BaCa3Pt6Cu2 [R3m] by SevenNet-0 (machine-learned potential) => bulk elastic modulus 115 GPa